According to r²SCAN+rVV10, a 6-atom Mo cluster on bare IrO2(110) (lowest flat-lying form) (remark: may include a change of the surface itself; the thin slab distorts) has a min. d(Mo–Mo), intracluster of 2.36 Å, a shortest distance to a surface O atom of 1.96 Å, a total Bader charge of the cluster of 4.96 e, a μ_spin(cluster), Hirshfeld of 0.2 Bohr magnetons and a cluster–support adhesion energy, E_adh (gas-phase cluster fixed in the adsorbed geometry as reference, positive for binding) of 21.64 eV.